Calculated properties

compound; space group; case; theory; remark; result
LaHBr₂; #194; -; GW (G₀W₀@r2SCAN); -; calculated bandgap energy 5.74 eV
In₀.₂₅Ga₀.₇₅P₀.₃₇₅Sb₀.₆₂₅/InAs₀.₅P₀.₅ heterojunction, coherently strained to (001)-oriented InP; -; -; HSE06 + spin-orbit coupling; -; "conduction band offset ΔEc (positive if lower in In₀.₂₅Ga₀.₇₅P₀.₃₇₅Sb₀.₆₂₅) -0.550 eV; calculated band gap of In₀.₂₅Ga₀.₇₅P₀.₃₇₅Sb₀.₆₂₅ 0.811 eV"
BaAg₂F₈; #82; -; r2SCAN; -; "√⟨u²⟩ per Cartesian component for Ag at 298 K 0.145 Å; √⟨u²⟩ per Cartesian component for Ba at 298 K 0.138 Å; √⟨u²⟩ per Cartesian component for F at 298 K 0.188 Å"
SnGe₂Si; #122; -; r2SCAN; -; hole polaron effective mass 0.24 mₑ
La₃BO₃N₂; #62; carbon-for-oxygen substitution (C_O), site 4c at 0.4 0.25 0.42; r2SCAN with HSE06 band edges; -; (−/2−) charge transition level below the CBM 0.19 eV
Y₆IrSi₂; #189; -; r2SCAN; -; "Curie temp. 125 K; magnetic ordering temperature in the mean-field approximation 159 K; paramagnetic Curie temperature θp 159 K; magnon bandwidth 248 meV"
Bi(0001) in contact with FeB-type ZrSi(111); -; -; r2SCAN+rVV10; -; adhesion energy Wad (capped at twice the metal's surface energy) 0.52 J m-2
Y₂AuGa₇; #99; Mössbauer hyperfine parameters of 197Au; r2SCAN; -; "Au Mössbauer ΔEQ -0.44 mm/s; principal EFG component Vzz at the Au site -4.11 ×10²¹ V/m²; asymmetry parameter η of the Au EFG tensor 0.00"
Cu₂ZrTe₃; #12; vacant tellurium site (Va_Te), site 4i at 0.42 0 0.64; HSE06; further charges may be stable; "(2+/+) charge transition level above the VBM 0.02 eV; (2+/+) charge transition level below the CBM 0.28 eV"
TiPt2Cu; Pmmn; -; r2SCAN; -; "principal EFG component Vzz at the Pt site -10.2 ×10²¹ V/m²; asymmetry parameter η of the Pt EFG tensor 0.34"
MnNi₄Ga; #12; -; r2SCAN + spin-orbit coupling; -; "magnetic anisotropy energy density 0.37 MJ/m³; magnetocrystalline energy 0.16 meV per magnetic atom"
MnCoGa₂; #123; -; r2SCAN + spin-orbit coupling; -; "magnetic anisotropy energy density 0.37 MJ/m³; magnetocrystalline energy 0.059 meV per magnetic atom; anisotropy field 1.6 T; magnetic hardness parameter √(K/(μ₀M_s²)) 1.17; theoretical (BH)_max 68 kJ/m³"